DFT results

At the MACE-MPA-0 (machine-learned potential) level, the Br_N defect in Co3N (space group P6322) (sublattice concentration 1/6) shows a ΔE_sub of 4.24 eV.

According to DFT (r2SCAN), a (110) film of TiPt2Al (about 8 Å thick, with Sn for the outermost Al) has a work function Φ of 4.36 eV.